DD-RSH-CAM run on clausthalite (PbSe), carbon interstitial (C_i) (remark: a lower state may be missing; spin-orbit coupling matters here, and is left out; a charge may not be stable; a less sure level; this method missed its lab check) finished: transition level ε(2+/1+) measured from the VBM = 0.03 eV, transition level ε(2+/1+) measured down from the CBM = 0.50 eV, transition level ε(1+/0) measured from the VBM = 0.09 eV, transition level ε(1+/0) measured down from the CBM = 0.45 eV
HSE06 hybrid DFT run on Ni_W+V_S defect complex in free-standing 2H-WS2 single layer (remark: such values missed their lab check) finished: transition level ε(1+/0) measured from the VBM = 0.34 eV, transition level ε(1+/0) measured down from the CBM = 2.02 eV, ε(+1/0) vs. vacuum = -5.77 eV, transition level ε(0/1−) measured from the VBM = 1.57 eV, transition level ε(0/1−) measured down from the CBM = 0.79 eV, ε(0/-1) vs. vacuum = -4.54 eV
r2SCAN meta-GGA run on C-type Y2O3, hafnium–nitrogen defect pair (Hf_Y–N_O), lowest-energy configuration for each charge state (remark: its two charges lie on unlike sites or axes; not checked against measurements) finished: transition level ε(0/1−) measured from the VBM = 4.65 eV, pressure derivative of the (0/-1) level position above the valence-band maximum = 22 meV/GPa, pressure coefficient of EC − ε(0/-1) = 5 meV/GPa
DD-r2SCAN run on monoclinic HfO2 (P21/c), Lu on Hf's site next to Ti on Hf's site, in its lowest form at each charge (remark: not checked against measurements) finished: transition level ε(0/1−) measured from the VBM = 1.00 eV, pressure derivative of the (0/-1) level position above the valence-band maximum = 10 meV/GPa, pressure coefficient of EC − ε(0/-1) = -2 meV/GPa
HSE06 hybrid DFT run on rhombohedral perovskite LaAlO3, calcium–magnesium defect pair (Ca_La–Mg_Al), lowest-energy configuration for each charge state (remark: the pair may not be bound; not checked against measurements) finished: transition level ε(0/2−) measured from the VBM = 0.69 eV
r2SCAN with HSE06 band edges run on MgZn3Se4 (P-43m, No. 215), phosphorus interstitial (P_i), ordered phase of the alloy (remark: a lower state may be missing; the host's gap may be too narrow) finished: transition level ε(1+/0) measured from the VBM = 1.46 eV, transition level ε(1+/0) measured down from the CBM = 1.18 eV, transition level ε(0/1−) measured from the VBM = 1.70 eV, transition level ε(0/1−) measured down from the CBM = 0.93 eV
r2SCAN+rVV10 on r2SCAN geometries run on an extra Ni atom in hydrogenated amorphous carbon (a-C:H) with 36% H, mean over cells' lowest sites (remark: not checked against measurements; the glass is a bond-switching model) finished: transition level ε(1+/0) measured from the VBM = 0.11 eV, transition level ε(0/1−) measured from the VBM = 2.37 eV
DD-r2SCAN run on Ge, divacancy (V_Ge–V_Ge), lowest-energy configuration for each charge state (remark: the spin is unsure) finished: transition level ε(2−/3−) measured from the VBM = 0.59 eV, pressure derivative of the (-2/-3) level position above the valence-band maximum = 9 meV/GPa, pressure coefficient of EC − ε(-2/-3) = 39 meV/GPa
HSE06 on r2SCAN geometries run on single Ni impurity atom in H-free SiOC glass with 9% C, ensemble mean over amorphous models, lowest-energy site in each (remark: not checked against measurements; the glass is a bond-switching model) finished: transition level ε(2+/1+) measured from the VBM = 1.60 eV, transition level ε(1+/0) measured from the VBM = 3.38 eV, transition level ε(0/1−) measured from the VBM = 3.86 eV
HSE06 hybrid DFT run on HfZrO4 (Pc, No. 7), carbon–lanthanum defect pair (C_O–La_Zr), ordered phase of the alloy, minimum-energy defect configuration at each q (remark: its two charges lie on unlike sites or axes; not checked against measurements) finished: transition level ε(0/1−) measured from the VBM = 3.27 eV, pressure derivative of the (0/-1) level position above the valence-band maximum = 4 meV/GPa, pressure coefficient of EC − ε(0/-1) = 7 meV/GPa
HSE06 hybrid DFT run on C (Fd-3m), Re on C's site, net spin 2 μB at charge +1 and 1 μB at charge 0 finished: transition level ε(1+/0) measured from the VBM = 1.55 eV, transition level ε(1+/0) measured down from the CBM = 3.75 eV
HSE06 on r2SCAN geometries run on excess Ag atom in non-crystalline In2O3, ensemble mean over amorphous models, lowest-energy site in each (remark: not checked against measurements; a learned potential made the glass) finished: transition level ε(2+/1+) measured from the VBM = 1.10 eV
DD-RSH-CAM run on BN (F-43m, No. 216), rhodium at the boron position (Rh_B) (remark: less sure for a partly filled d or f shell) finished: transition level ε(1−/2−) measured from the VBM = 5.99 eV, transition level ε(1−/2−) measured down from the CBM = 0.55 eV
HISS run on rutile SnO2, nitrogen at the oxygen position (N_O), spin magnetic moments of 0 and 1 μB in charge states +5 and +4, respectively (remark: it has rearranged away from the named sites; the same atoms are lower as another defect; an unsure charge correction; this method missed its lab check) finished: transition level ε(5+/4+) measured from the VBM = 0.79 eV, transition level ε(5+/4+) measured down from the CBM = 3.26 eV
r2SCAN meta-GGA run on HfSiO4 (I41/amd, No. 141), nitrogen–yttrium defect pair (N_O–Y_Hf), lowest-energy configuration for each charge state (remark: the pair may not be bound; not checked against measurements) finished: transition level ε(1−/2−) measured from the VBM = 2.30 eV, pressure derivative of the (-1/-2) level position above the valence-band maximum = 9 meV/GPa, pressure coefficient of EC − ε(-1/-2) = 16 meV/GPa
DD-r2SCAN run on AlN, iridium at the aluminum position (Ir_Al), spin magnetic moments of 2 and 3 μB in charge states 0 and -1, respectively finished: transition level ε(0/1−) measured from the VBM = 3.55 eV, transition level ε(0/1−) measured down from the CBM = 3.10 eV
dielectric-dependent range-separated hybrid r2SCAN run on outer-site C_N defect in freestanding single-layer MoSi2N4 (remark: a shallow level, mostly set by the cell's size; depends on the cell's size; such values missed their lab check) finished: transition level ε(0/1−) measured from the VBM = 0.77 eV, transition level ε(0/1−) measured down from the CBM = 2.08 eV, ε(0/-1) vs. vacuum = -5.26 eV
DD-RSH-CAM run on InAl3P4 (P-43m, No. 215), niobium at the indium position (Nb_In), ordered phase of the alloy (remark: less sure for a partly filled d or f shell; a charge may not be stable) finished: transition level ε(0/1−) measured from the VBM = 2.48 eV, transition level ε(0/1−) measured down from the CBM = 0.07 eV
HSE06 hybrid DFT run on Si, germanium–carbon defect pair (Ge_Si–C_i), spin magnetic moments of 1 and 0 μB in charge states +1 and 0, respectively finished: transition level ε(1+/0) measured from the VBM = 0.32 eV, transition level ε(1+/0) measured down from the CBM = 0.82 eV
HSE06 hybrid DFT run on beta-Ga2O3 (C2/m, No. 12), carbon–vacancy defect pair (C_O–V_O), on O bonded to 3 Ga at 1.91 Å on average and O bonded to 4 Ga at 2.01 Å on average, magnetization 1 μB per cell at charge +1 and 0 μB per cell at charge 0, not the lowest-energy form at charge 0 (remark: one charge is never the lowest (negative U)) finished: transition level ε(1+/0) measured from the VBM = 3.74 eV, transition level ε(1+/0) measured down from the CBM = 0.47 eV
r2SCAN meta-GGA run on GaP, nickel at the gallium position (Ni_Ga), spin magnetic moments of 3 and 2 μB in charge states 0 and -1, respectively (remark: this method missed its lab check) finished: transition level ε(0/1−) measured from the VBM = 0.45 eV, transition level ε(0/1−) measured down from the CBM = 1.40 eV [observed: GaP (F-43m): defect level above the valence band = 500 meV, or 0.5 eV (for Ni, acceptor, Ni3+ (d7)), defect level below the conduction band = 0.82 eV (for Ni, acceptor, one of two levels)]
HSE06 + a hydrogenic model with r2SCAN's band mass run on cubic SrTiO3 (Pm-3m, No. 221), potassium interstitial (K_i) (remark: a lower state may be missing; the host's gap is unsure; this method missed its lab check) finished: transition level ε(1+/0) measured from the VBM = 3.33 eV, transition level ε(1+/0) measured down from the CBM = 0.00 eV
DD-r2SCAN run on theta-Al2O3, nitrogen–silicon defect pair (N_O–Si_Al), lowest-energy configuration for each charge state (remark: its two charges lie on unlike sites or axes; not checked against measurements) finished: transition level ε(1+/0) measured from the VBM = 2.90 eV, pressure derivative of the (+1/0) level position above the valence-band maximum = -6 meV/GPa, pressure coefficient of EC − ε(+1/0) = 51 meV/GPa
HSE06 hybrid DFT run on monoclinic ZrO2, magnesium–yttrium defect pair (Mg_Zr–Y_Zr), lowest-energy configuration for each charge state (remark: its two charges lie on unlike sites or axes; not checked against measurements) finished: transition level ε(0/1−) measured from the VBM = 1.12 eV, pressure derivative of the (0/-1) level position above the valence-band maximum = -5 meV/GPa, pressure coefficient of EC − ε(0/-1) = 1 meV/GPa
G0W0@r2SCAN + r2SCAN relaxation energies run on rhombohedral YOF, selenium at the oxygen position (Se_O) (remark: the host's gap may be too narrow; not converged with the cell's size; not checked against measurements) finished: transition level ε(2+/0) measured from the VBM = 2.38 eV
HSEsol run on ZnTe (F-43m), vacancy of Zn, in its lowest form at each charge (remark: the spin is unsure; not checked against measurements) finished: transition level ε(0/1−) measured from the VBM = 0.21 eV, pressure derivative of the (0/-1) level position above the valence-band maximum = -106 meV/GPa, pressure coefficient of EC − ε(0/-1) = 207 meV/GPa
DD-r2SCAN run on zinc-blende GaAs (F-43m), N on As's site next to Sn on Ga's site, in its lowest form at each charge (remark: the pair may not be bound) finished: transition level ε(1+/0) measured from the VBM = 0.96 eV, pressure derivative of the (+1/0) level position above the valence-band maximum = 19 meV/GPa, pressure coefficient of EC − ε(+1/0) = 94 meV/GPa
r2SCAN+rVV10 with HSE06 band edges + a hydrogenic model with r2SCAN's band mass run on B1 PbS, silicon interstitial (Si_i) (remark: a lower state may be missing; spin-orbit coupling matters here, and is left out; this method missed its lab check) finished: transition level ε(2+/1+) measured from the VBM = 0.80 eV, transition level ε(2+/1+) measured down from the CBM = 0.00 eV, transition level ε(1+/0) measured from the VBM = 0.80 eV, transition level ε(1+/0) measured down from the CBM = 0.00 eV
DD-RSH-CAM run on Ta3N5 (Cmcm, No. 63), potassium at the tantalum position (K_Ta), occupying 8f with 6 N neighbours at an average 2.09 Å finished: transition level ε(2+/2−) measured from the VBM = 1.48 eV, transition level ε(2+/2−) measured down from the CBM = 0.83 eV, transition level ε(2−/4−) measured from the VBM = 2.00 eV, transition level ε(2−/4−) measured down from the CBM = 0.31 eV
HSE06 hybrid DFT run on MgZnSe2 (P-4m2, No. 115), chromium interstitial (Cr_i), ordered phase of the alloy (remark: a lower state may be missing; less sure for a partly filled d or f shell; the host's gap may be too narrow; this method missed its lab check) finished: transition level ε(2+/1+) measured from the VBM = 0.89 eV, transition level ε(2+/1+) measured down from the CBM = 2.05 eV
r2SCAN meta-GGA run on β-Si3N4 (P63/m, No. 176), silicon–hydrogen defect pair (Si_N–H_i), 3-fold Si-coordinated N site, mean distance 1.74 Å, total magnetic moment 0 μB for q = +2 and 1 μB for q = +1, metastable configuration for q = +2 (remark: one charge is never the lowest (negative U); the pair isn't bound at some charges; this method missed its lab check) finished: transition level ε(2+/1+) measured from the VBM = 0.82 eV, transition level ε(2+/1+) measured down from the CBM = 4.16 eV
G0W0@r2SCAN + r2SCAN relaxation energies run on cubic BAs (F-43m), Ba on B's site (remark: not converged with the cell's size; not checked against measurements) finished: transition level ε(1+/0) measured from the VBM = 0.54 eV, transition level ε(0/1−) measured from the VBM = 1.15 eV